## a-InGaZnO₄, Ga atom (bonded to 5 O; 3.52 Å from the defect) at interstitial H (charge -1; as a hydroxyl; nearest metals Zn at 2.6 Å, Zn at 2.7 Å, In at 2.7 Å, In at 2.9 Å and Zn at 3.4 Å)
LAK on r²SCAN geometries results
remark: such values missed their lab check; a learned potential made the glass; it may ionize in a larger cell; metals trap two of the electrons, and in HSE06 such forms are almost never as stable as charge +1
⁷¹Ga QCC (C_Q): 16.7 MHz